First-principles data

Ba3Mg2Cu2Sb4 (P-3m1), lanthanum substituting for barium (La_Ba) (12-fold site), 1 in every 12 substituted; DSH; calculated widest gap near the Fermi level 0.299 eV; calculated gap between filled and empty levels 0.000 eV
Sr6S5Se (C2/m), lutetium substituting for strontium (Lu_Sr) (site 1 of 2), 1 in every 24 substituted; DFT-PBEsol; calculated widest gap near the Fermi level 2.161 eV; calculated gap between filled and empty levels 0.000 eV